Simulation summary

We ran HSE06 (relaxed in HSE06) on O-site vacancy in 2:1 Ga:Zn amorphous oxide (cation atomic ratio) (realization no. 6 of the 168-atom cell) (remark: a learned potential made the glass; not checked against measurements) and found that its long-range migration barrier from the deepest site (charge +2) is 1.24 eV.

When O-site vacancy in 1:3 In:Zn amorphous oxide (cation atomic ratio) (realization no. 5 of the 153-atom cell) is calculated with DD-PBE0 (remark: a learned potential made the glass; not checked against measurements), the long-range migration barrier from the deepest site (charge +2) is 1.33 eV.

We ran DD-PBE0 on H at an interstitial site in amorphous In-Zn oxide (In:Zn = 1:2 at. ratio) (realization no. 2 of the 156-atom cell) (remark: a learned potential made the glass; the activation energy is too high, to judge by measurements; corrected for the glass's own relaxation) and found that its long-range migration barrier from the deepest site (charge +1) is 1.50 eV.

When V_O defect in amorphous In-Ga-Zn oxide, In/Ga/Zn = 2/1/1 (realization no. 4 of the 171-atom cell) is calculated with DD-PBE0 (remark: a learned potential made the glass; not checked against measurements; the highest saddle's energy is only estimated; corrected for the glass's own relaxation), the long-range migration barrier from the deepest site (charge +2) is 1.11 eV.

When hydrogen interstitial defect in amorphous In-Ga-Zn oxide of metal composition In:Ga:Zn = 3:2:1 (realization no. 8 of the 174-atom cell) is calculated with HSE06 (remark: a learned potential made the glass; the activation energy is too high, to judge by measurements), the long-range migration barrier from the deepest site (charge +1) is 1.11 eV.

When hydrogen interstitial defect in amorphous In-Ga-Zn oxide of metal composition In:Ga:Zn = 2:2:1 (realization no. 1 of the 168-atom cell) is calculated with r²SCAN (remark: a learned potential made the glass; the activation energy is too high, to judge by measurements), the long-range migration barrier from the deepest site (charge +1) is 1.34 eV.

When H at an interstitial site in amorphous Ga-Zn oxide (Ga:Zn = 1:1 at. ratio) (realization no. 6 of the 162-atom cell) is calculated with HSE06 (remark: a learned potential made the glass; the activation energy is too high, to judge by measurements), the long-range migration barrier from the deepest site (charge +1) is 1.35 eV.

We ran DD-PBE0 on V_O defect in amorphous In-Ga-Zn oxide, In/Ga/Zn = 1/1/4 (average of all samples) (remark: a learned potential made the glass; not checked against measurements) and found that its long-range migration barrier from the deepest site (charge +2) is 1.61 eV.

When interstitial H in amorphous In-Ga-Zn oxide (In:Ga:Zn = 1:3:2) (168-atom sample no. 7) is calculated with HSE06 (relaxed in HSE06) (remark: a learned potential made the glass; the activation energy is too high, to judge by measurements), the long-range migration barrier from the deepest site (charge +1) is 1.13 eV.

When hydrogen interstitial defect in amorphous In-Ga-Zn oxide of metal composition In:Ga:Zn = 2:1:3 (realization no. 2 of the 162-atom cell) is calculated with HSE06 (relaxed in HSE06) (remark: a learned potential made the glass; the activation energy is too high, to judge by measurements), the long-range migration barrier from the deepest site (charge +1) is 1.22 eV.

When an O vacancy in amorphous Ga-Zn oxide (Ga:Zn = 5:1) (174-atom sample no. 3) is calculated with HSE06 (relaxed in HSE06) (remark: a learned potential made the glass; not checked against measurements; corrected for the glass's own relaxation), the long-range migration barrier from the deepest site (charge +2) is 1.57 eV.

When H at an interstitial site in amorphous In-Ga oxide (In:Ga = 1:2 at. ratio) (realization no. 4 of the 180-atom cell) is calculated with r²SCAN (remark: a learned potential made the glass; the activation energy is too high, to judge by measurements), the long-range migration barrier from the deepest site (charge +1) is 1.54 eV.